Calculations on the initial uptake of bis(ethylcyclopentadienyl)ruthenium after the inhibitor diethyl sulfide (100 Pa; a layer with a one-molecule gap in each cell wherever it stays) on adsorbate-free Ru(0001) against model SiOCH (methylated a-SiO2, 2.8 Si-bound CH3 and 1.4 OH per square nanometre) (at 10 Pa precursor) with transition-state theory on rev-vdW-DF2//r2SCAN+rVV10 (no better than guessing on published processes) (remark: this method missed its lab check on sticking probabilities; first steps on ideal surfaces, not a film's selectivity; one patch of a glass that a learned potential made; the limits are for a further step that takes 1 s or no time; the slab may have a lower form; this approach missed its lab check on selectivity; uptake on Ru(0001) is rough; uptake on SiOCH may be too high) yield a lower limit of log10 of the uptake rate on Ru(0001) over that on SiOCH (150 °C) of 17.6 and a upper limit of log10 of the uptake rate on Ru(0001) over that on SiOCH (150 °C) of 20.6.